First-principles data

HfTi2GeO8 (No. 6)
functional: GW (G0W0@r²SCAN)
calculated max. energy gap near E_F: 5.226 eV
calculated E_gap (HOMO-LUMO): 5.226 eV